Within HLE17, a neutral missing Br atom (15-fold site) in Sr<sub>7</sub>H<sub>12</sub>Br<sub>2</sub> in P-6 (supercell size: 63 atoms) is found to have a total spin moment m<sub>s</sub> of the cell of 1 μ_B and a maximum spin magnetic moment on a single atom of 0.022 μ_B.
Within r2SCAN, the neutral Cu interstitial in ZrVO<sub>4</sub> in P2/c (supercell size: 24 atoms) is found to have a total spin moment m<sub>s</sub> of the cell of 5 μ_B and a maximum spin magnetic moment on a single atom of 1.369 μ_B.
Cl at the Se position in Mg<sub>2</sub>CuGaSe<sub>4</sub> in I-42m (1 in every 20 substituted) was studied in r²SCAN+D4, where its total spin moment m<sub>s</sub> of the cell equals 1 μ_B and its maximum spin magnetic moment on a single atom equals 0.266 μ_B.
Neutral interstitial In in ordered In<sub>0.125</sub>Ga<sub>0.375</sub>Al<sub>0.5</sub>N in P1 (supercell size: 32 atoms) was studied in r2SCAN, where its total spin moment m<sub>s</sub> of the cell equals 1 μ_B and its maximum spin magnetic moment on a single atom equals 0.125 μ_B.
Within BEEF-vdW, Ag at the Na position in KNaOsCl<sub>6</sub> in P312 (1 in every 6 substituted) is found to have a total spin moment m<sub>s</sub> of the cell of 12 μ_B and a maximum spin magnetic moment on a single atom of 1.460 μ_B.
Ag at the Cd position (site 3 of 3) in ordered Cd<sub>0.375</sub>Hg<sub>0.5</sub>Zn<sub>0.125</sub>S in Pm (1 in every 6 substituted) was studied in r²SCAN+D4 (remark: doubtful), where its total spin moment m<sub>s</sub> of the cell equals 0.471 μ_B and its maximum spin magnetic moment on a single atom equals 0.067 μ_B.
Vanadium at the Sn position in 2H-SnS<sub>2</sub> in P-3m1 (1 in every 9 substituted) was studied in optB88-vdW (remark: doubtful), where its total spin moment m<sub>s</sub> of the cell equals 1 μ_B.
S at the I position (next to 3 Mg) in Mg<sub>2</sub>VI<sub>6</sub> in P-1 (1 in every 24 substituted) was studied in DSH, where its total spin moment m<sub>s</sub> of the cell equals 11 μ_B and its maximum spin magnetic moment on a single atom equals 2.728 μ_B.
Within WC, a neutral missing Sb atom in K<sub>2</sub>NaSbO<sub>4</sub> in I-4 (supercell size: 32 atoms) is found to have a total spin moment m<sub>s</sub> of the cell of 5 μ_B and a maximum spin magnetic moment on a single atom of 1.220 μ_B.
Within PBEsol, Pb substituting for V in corundum-type V2O3 in R-3c (1 in 16) (remark: doubtful: two programs disagree under PBEsol) is found to have a total spin moment m<sub>s</sub> of the cell of 10.36 μ_B.
Within r²SCAN+rVV10, Bi at the Si position (site 1 of 2) in β-FeSi<sub>2</sub> (1 in every 16 substituted) is found to have a total spin moment m<sub>s</sub> of the cell of 1 μ_B and a maximum spin magnetic moment on a single atom of 0.513 μ_B.
Si at the Hg position in stannite Cu<sub>2</sub>HgGeS<sub>4</sub> in I-42m (1 in every 4 substituted) was studied in TM (remark: doubtful: the moment doesn't fit the electron count, so bands are partly filled on this k-mesh), where its total spin moment m<sub>s</sub> of the cell equals 0.665 μ_B and its maximum spin magnetic moment on a single atom equals 0.066 μ_B.
Gd at the Ba position in BaCu<sub>3</sub>O<sub>4</sub> in Cmmm (1 in every 4 substituted) was studied in r2SCAN (remark: doubtful), where its total spin moment m<sub>s</sub> of the cell equals 11.09 μ_B.
A neutral missing Al atom (site 7 of 7) in ordered In<sub>0.125</sub>Al<sub>0.875</sub>P<sub>0.625</sub>As<sub>0.375</sub> in Cm (supercell size: 32 atoms) was studied in optPBE-vdW, where its total spin moment m<sub>s</sub> of the cell equals 1.002 μ_B.
Zr substituting for Ti in Fe2TiO5 in C2/c (1 in 4) was studied in r2SCAN, where its total spin moment m<sub>s</sub> of the cell equals 0.000 μ_B and its maximum spin magnetic moment on a single atom equals 3.850 μ_B.
Within mBJ, neutral interstitial Cl in TlHgInCl<sub>6</sub> in P312 (supercell size: 27 atoms) is found to have a total spin moment m<sub>s</sub> of the cell of 1 μ_B and a maximum spin magnetic moment on a single atom of 0.661 μ_B.
Ba at the K position (site 3 of 3) in K<sub>2</sub>SO<sub>3</sub> in P-3m1 (1 in every 12 substituted) was studied in LDA, where its total spin moment m<sub>s</sub> of the cell equals 1 μ_B and its maximum spin magnetic moment on a single atom equals 0.080 μ_B.
Within LDA, Sc substituting for Cu in Cu3N in Pm-3m (1 in 24) (remark: doubtful: the moment doesn't fit the electron count, so bands are partly filled on this k-mesh) is found to have a total spin moment m<sub>s</sub> of the cell of 0.591 μ_B and a maximum spin magnetic moment on a single atom of 0.129 μ_B.
Within vdW-DF-cx, O at the F position (site 1 of 2) in Li<sub>2</sub>TiF<sub>6</sub> in P4<sub>2</sub>/mnm (with 8.33% oxygen) is found to have a total spin moment m<sub>s</sub> of the cell of 1 μ_B and a maximum spin magnetic moment on a single atom of 0.913 μ_B.
Within r2SCAN, Ge at the Ga position (site 2 of 2) in ordered In<sub>0.6</sub>Ga<sub>0.4</sub>As<sub>0.8</sub>Sb<sub>0.2</sub> in R3m (1 in every 8 substituted) (remark: doubtful: the moment doesn't fit the electron count, so bands are partly filled on this k-mesh) is found to have a total spin moment m<sub>s</sub> of the cell of 0.599 μ_B and a maximum spin magnetic moment on a single atom of 0.094 μ_B.
A neutral missing Mg atom in MgCrGaS<sub>4</sub> in Imma (supercell size: 28 atoms) was studied in LDA, where its total spin moment m<sub>s</sub> of the cell equals 10 μ_B and its maximum spin magnetic moment on a single atom equals 2.995 μ_B.
A neutral missing F atom in CsClF<sub>2</sub> in Pnnm (supercell size: 32 atoms) was studied in r²SCAN+D3(BJ), where its total spin moment m<sub>s</sub> of the cell equals 1 μ_B and its maximum spin magnetic moment on a single atom equals 0.458 μ_B.
Within r²SCAN+rVV10, a neutral missing Ge atom (5-fold site) in Fe<sub>2</sub>Ge<sub>3</sub> in P-4c2 (supercell size: 40 atoms) (remark: doubtful) is found to have a total spin moment m<sub>s</sub> of the cell of 4 μ_B and a maximum spin magnetic moment on a single atom of 2.034 μ_B.
Mn at the Y position in Y<sub>2</sub>C<sub>3</sub>N<sub>6</sub> in C2/m (1 in every 6 substituted) was studied in r2SCAN, where its total spin moment m<sub>s</sub> of the cell equals 4 μ_B and its maximum spin magnetic moment on a single atom equals 3.752 μ_B.
Within TM, Pb at the Y position in 2H-YCuO<sub>2</sub> in P6<sub>3</sub>/mmc (1 in every 8 substituted) (remark: doubtful) is found to have a total spin moment m<sub>s</sub> of the cell of 0.123 μ_B and a maximum spin magnetic moment on a single atom of 0.020 μ_B.
A neutral Li vacancy in RbLiWO4 in I-4 (28-atom cell) was studied in PBEsol, where its total spin moment m<sub>s</sub> of the cell equals 1 μ_B and its maximum spin magnetic moment on a single atom equals 0.096 μ_B.
A neutral Ba interstitial in BaMnWO6 in P312 (27-atom cell) was studied in PBEsol+SOC, where its total spin moment m<sub>s</sub> of the cell equals 10.99 μ_B, its maximum spin magnetic moment on a single atom equals 4.319 μ_B and its magnitude of the largest atomic orbital magnetic moment equals 0.024 μ_B.
Ga at the Ti position in geikielite (MgTiO<sub>3</sub>) (1 in every 8 substituted) was studied in r2SCAN, where its total spin moment m<sub>s</sub> of the cell equals 1 μ_B and its maximum spin magnetic moment on a single atom equals 0.190 μ_B.
Within LAK, a neutral W antisite on the Te site (site 2 of 2) in W<sub>2</sub>MoSe<sub>2</sub>Te<sub>4</sub> in P-6m2 (supercell size: 36 atoms) (remark: doubtful) is found to have a total spin moment m<sub>s</sub> of the cell of 0.222 μ_B and a maximum spin magnetic moment on a single atom of 0.363 μ_B.
Within LDA, a neutral missing F atom in KOsF<sub>6</sub> in R-3 (supercell size: 24 atoms) is found to have a total spin moment m<sub>s</sub> of the cell of 8 μ_B and a maximum spin magnetic moment on a single atom of 2.004 μ_B.
Within Hartree-Fock, Mo at the Sn position in chalcopyrite ZnSnAs<sub>2</sub> in I-42d (1 in every 8 substituted) is found to have a total spin moment m<sub>s</sub> of the cell of 2 μ_B and a maximum spin magnetic moment on a single atom of 2.119 μ_B.
B at the C position (site 6 of 8) in TiSi<sub>7</sub>C<sub>8</sub> in Cm (1 in every 16 substituted) was studied in PBEsol, where its total spin moment m<sub>s</sub> of the cell equals 1 μ_B and its maximum spin magnetic moment on a single atom equals 0.261 μ_B.